First-principles data

[TM] trigonal BaSi2 in P-3m1, at 2 GPa: theoretical Eg = 0.00 eV; vs experimental value: BaSi2 (orthorhombic, BaSi2 type, Pnma) at ambient pressure: band gap = 1.3 eV (300 K, indirect; one of two listed values)
[MS-PBEl] Cu3SbS2Te2 in Cmm2: theoretical Eg = 0.00 eV
[hybrid DFT (HSE06)] CsKPdH2 in R3m, in the CsRbPdH2 lattice: theoretical Eg = 2.57 eV
[hybrid DFT (HSE06)] GaO in Imm2: theoretical Eg = 2.81 eV
[DFT-LDA] Ca4Sn2Se5S in C2: theoretical Eg = 1.16 eV
[hybrid DFT (HSE06)] stannite-type Cu2CdGeTe4, under uniaxial strain of +0.8% in the [001] direction: theoretical Eg = 0.73 eV
[DFT (r2SCAN)] HgCd3Se3Te in P3m1, in the HgZn3Se3Te lattice: theoretical Eg = 0.25 eV
[DFT (PBEsol)] B2NP in Pmn2_1, pressurized to 9 GPa: theoretical Eg = 0.00 eV
[hybrid DFT (HSE06)] MgTiCuZn in F-43m, +3% biaxial (110) strain at constant perpendicular cell length: theoretical Eg = 0.00 eV
[TASK] Cd2Zn3SSe4 in R3m, -4.5% biaxial strain in the (11-20) plane, other dimensions held: theoretical Eg = 2.47 eV
[optB88-vdW] fluorite-type PtSn2, (110) plane strained biaxially by +1.2%: theoretical Eg = 0.00 eV
[LDA (VWN)] Cd2GeSiAs4 in I-4, pressurized to 6 GPa: theoretical Eg = 0.41 eV
[hybrid DFT (HSE06)] Au2CdGeSe2S2 in P1: theoretical Eg = 2.37 eV
[hybrid DFT (HSE06)] HfO2 in Pa-3, on the lattice of PtO2: theoretical Eg = 5.77 eV; vs experimental value: unstrained HfO2 (phase not stated): band gap = 5.8 eV (approximate value)
[DFT-LDA] IrRu7 in Fm-3m, on the lattice of IrPt7: theoretical Eg = 0.00 eV
[hybrid DFT (HSE06)] Ge3Si in P3m1, (0001) plane strained biaxially by -2%: theoretical Eg = 0.58 eV
[hybrid DFT (HSE06)] FeCoNi2 in P4/mmm, (001) plane strained biaxially by -1%: theoretical Eg = 0.00 eV
[evGW0@PBEsol] Al5As4Sb in R3m: theoretical Eg = 1.31 eV
[hybrid DFT (HSE06)] HfZr5N6 in P-6m2: theoretical Eg = 0.00 eV
[hybrid DFT (HSE06)] CoNiCu10 in C2/m: theoretical Eg = 0.00 eV
[r²SCAN+rVV10] Pd4Se3S5 in P3m1: theoretical Eg = 0.00 eV
[r²SCAN+rVV10] D022-Mn3Ga in I4/mmm, +2% uniaxial strain along [001], other dimensions held: theoretical Eg = 0.00 eV; vs experimental value: unstrained Mn3Ga (tetragonal DO22, I4/mmm): band gap = 0 eV (a metal, no gap)
[B3LYP] GaAl2P3 in Imm2, under uniaxial strain of -2% in the [100] direction: theoretical Eg = 2.77 eV
[r²SCAN-L] Sn2S3Se in P-1, (100) plane strained biaxially by +0.8%: theoretical Eg = 1.01 eV